HISS run on SrSbO2Cl (#11), (010) surface, 12.5 Å film (remark: doubtful: it includes the strain energy of another functional's geometry) finished: surface energy = 0.4 J m⁻²